First-principles data

An O atom (neighbours Ga at 1.87 Å (which has 4 O), In at 2.13 Å (5 O), Zn at 2.15 Å (5 O), In at 2.55 Å (6 O); 3.91 Å from the defect) at interstitial H (charge -1; as H on metal; nearest metals Zn at 1.6 Å, Zn at 1.8 Å, Ga at 3.0 Å, Zn at 3.4 Å and Zn at 3.4 Å) in melt-quenched amorphous InGaZnO4 (quench rate 3 K/ps) was studied in r²SCAN (remark: not checked against measurements; a learned potential made the glass; usually not the lowest form at this charge; includes a lasting rearrangement of the glass; without the cell's charged background, about 0.2 eV higher per unit of positive charge; with the core hole its sign may differ), where its initial-state O 1s binding-energy shift (relative to its element's mean in the defect-free film) equals 0.05 eV and its initial-state O 1s binding-energy shift (relative to the same atom without the defect) equals -0.34 eV.